Simulation summary

Within transition-state theory on rev-vdW-DF2//r2SCAN+rVV10, the reaction SiCl2(g) + H* → SiHCl2* (insertion in a surface bond) at a surface Si atom on Si(001)-(2×1):H at an in-plane strain of −3.0% (2.22 nm² surface cell) (remark: not checked against measurements) is found to have a log k (base 10, s⁻¹) referenced to the adsorbed state, T = 800 °C of 9.8 and a log k (base 10, s⁻¹) referenced to the adsorbed state, T = 1000 °C of 10.2.

The reaction O-MoCl2(OH)2* + H2O → O-MoCl(OH)3* + HCl (co-reactant's ligand exchange; following O-H* + MoCl5 → O-MoCl4* + HCl and then O-MoCl4* + H2O → O-MoCl3(OH)* + HCl and then O-MoCl3(OH)* + H2O → O-MoCl2(OH)2* + HCl; the grafted Mo is bonded to one O of the surface) on α-cristobalite SiO2(101) terminated by 4.9 non-geminal single silanol groups per nm² (1.63 nm² surface cell) was studied in transition-state theory on rev-vdW-DF2//r2SCAN+rVV10 (remark: r2SCAN+rVV10 missed its lab check on barriers; a lower path may exist; other bonds change too; the products lie above the transition state), where its log k (base 10, s⁻¹) referenced to the adsorbed state, T = 300 °C equals 7.2 and its log k (base 10, s⁻¹) referenced to the adsorbed state, T = 400 °C equals 8.0.

Within transition-state theory on r2SCAN+rVV10, the reaction SiHCl3(g) → SiHCl2* + Cl* (dissociative adsorption; the two halves go to the two atoms of one dimer) at whichever two nearby dimer atoms give the lowest path (bare Ge and bare Ge) on bare Si(001)-2×1 capped with three atomic layers of Ge (2.36 nm² surface cell) (remark: this method missed its lab check on barriers) is found to have a log k (base 10, s⁻¹) referenced to the adsorbed state, T = 800 °C of 9.7 and a log k (base 10, s⁻¹) referenced to the adsorbed state, T = 1000 °C of 10.0.

The etch step *Ti + *OH + HBr(g) → *Ti-Br + H2O(g) (HBr turning OH into H2O, with its Br going to Ti; once the site has reacted with 1 HBr) on tetragonal SrTiO3(001) exposing a bare TiO2 surface plane (1.21 nm² surface cell) was studied in transition-state theory on r2SCAN+rVV10 (remark: not checked against measurements; a barrierless path may exist; the products lie above the transition state; the reference surface relaxed to a lower form), where its common logarithm of the elementary-step rate constant in s⁻¹ at 25 °C, referenced to the adsorbed state equals 7.8, its common logarithm of the elementary-step rate constant in s⁻¹ at 250 °C, referenced to the adsorbed state equals 10.0 and its common logarithm of the elementary-step rate constant in s⁻¹ at 600 °C, referenced to the adsorbed state equals 11.2.